| crystal | system | functional | remark | result |
|---|---|---|---|---|
| bare W(110) | reaction MoF6 → MoF6* (between the inhibitors) at a full inhibitor layer of acetylacetone (enol) (bound by Hacac → C5H7O2* + ½ H2; 2.7 per nm²), 1.48 nm² cell, gas at 10 Pa | transition-state theory on rev-vdW-DF2//r²SCAN+rVV10 | not checked against measurements; each molecule is taken to wait as the bound ion; from a constrained structure, not a true saddle; the adsorbed precursor is ionized, so this holds only at about one per cell; the inhibitors move aside, over an unknown barrier; the top may be a constrained point on the way into the layer; with estimated vibrations | log k (base 10, k in s⁻¹) for the surface reaction from the adsorbed state at 400 °C 5.3 |
| native copper oxide modeled as Cu₂O(100) with 5.6 bridging OH nm⁻² | reaction RuCp2 → C10H9Ru* + H* (by C-H scission; RuCp2 = bis(cyclopentadienyl)ruthenium), in-plane cell area 1.43 nm², pressure of the gas 10 Pa | transition-state theory on HSE06-D3(BJ)//r²SCAN+rVV10 | r2SCAN+rVV10 missed its lab check on sticking probabilities; a higher saddle may lie on the way | log k (base 10, k in s⁻¹) for the surface reaction from the adsorbed state at 250 °C -4.2 |
| TiN(100) (clean surface) | reaction Ru(EtCp)2 → C14H17Ru* + H* (by C-H scission, on the surface's metal atoms; Ru(EtCp)2 = bis(ethylcyclopentadienyl)ruthenium) at a full inhibitor layer of butylphosphonic acid (bound by BuPO3H2 → PC4H10O3* + ½ H2; 5.6 per nm²), in-plane cell area 1.78 nm², pressure of the gas 10 Pa | transition-state theory on rev-vdW-DF2//r²SCAN+rVV10 | not checked against measurements; a surface atom is drawn up, over an unknown barrier; from a constrained structure, not a true saddle; its electronic state is in doubt; with estimated vibrations | log k (base 10, k in s⁻¹) for the surface reaction from the adsorbed state at 250 °C -82.3 |
| amorphous Al2O3 with 7.2 OH per nm² | reaction MoCl5 → MoCl4* + Cl* at a full inhibitor layer of (dimethylamino)dimethyl(octyl)silane (bound by SiMe2(nOct)(NMe2) + H* → SiC10H23* + C2H7N; 2.7 per nm²), less one molecule per cell,, 1.11 nm² cell, gas at 10 Pa | transition-state theory on rev-vdW-DF2//r²SCAN+rVV10 | not checked against measurements; energies may be too low, as the slab itself rearranged; from a constrained structure, not a true saddle; one patch of a glass that a learned potential made; the slab has a lower form; the top may be a constrained point on the way into the layer; with estimated vibrations | log k (base 10, k in s⁻¹) for the surface reaction from the adsorbed state at 400 °C 9.0 |
| a-Si₃N₄ slab terminated by NH₂ (4.3 nm⁻²) and NH (4.3 nm⁻²) | reaction NH2* + APTES → C9H22NO3Si* + NH3 (APTES = (3-aminopropyl)triethoxysilane), in-plane cell area 1.16 nm², pressure of the gas 10 Pa | transition-state theory on rev-vdW-DF2//r²SCAN+rVV10 | this method missed its lab check on sticking probabilities; crowded by its periodic images; its edge-sharing tetrahedra may be unusually reactive; one patch of a glass that a learned potential made; the slab has a lower form; with estimated vibrations | log k (base 10, k in s⁻¹) for the surface reaction from the adsorbed state at 250 °C -0.8 |
| a-HfO₂ slab with 6.7 surface OH per nm² | reaction HfCl4 → HfCl3* + Cl* at a full inhibitor layer of butylamine (bound by BuNH2 + OH* → C4H10N* + H2O; 4.2 per nm²), less one molecule per cell,, in-plane cell area 1.19 nm², pressure of the gas 10 Pa | transition-state theory on ωB97M-V//r²SCAN+rVV10 | not checked against measurements; an unconfirmed saddle; one patch of a glass that a learned potential made; with estimated vibrations | log k (base 10, k in s⁻¹) for the surface reaction from the adsorbed state at 250 °C 8.7 |
| a-SiO₂ slab with 4.1 surface OH per nm² | reaction pyrrole → NC4H4* + H* (by N-H scission, opening one of the surface's Si-O bonds), in-plane cell area 1.45 nm², pressure of the gas 10 Pa | transition-state theory on ωB97M-V//r²SCAN+rVV10 | r2SCAN+rVV10 missed its lab check on sticking probabilities; one patch of a glass that a learned potential made; the adsorbed and transition states count from slightly different forms of the surface; the slab has a lower form; with estimated vibrations | log k (base 10, k in s⁻¹) for the surface reaction from the adsorbed state at 250 °C -9.4 |
| clean Mo(110) surface | reaction Mo(CO)6 → Mo(CO)5* + CO* at a full inhibitor layer of 1-octanethiol (bound by OctSH → C8H17S* + ½ H2; 5.9 per nm²), in-plane cell area 1.54 nm², pressure of the gas 10 Pa | transition-state theory on optB88-vdW//r²SCAN+rVV10 | not checked against measurements; from a constrained structure, not a true saddle; the inhibitors move aside, over an unknown barrier; the top may be a constrained point on the way into the layer; with estimated vibrations | log k (base 10, k in s⁻¹) for the surface reaction from the adsorbed state at 250 °C -53.0 |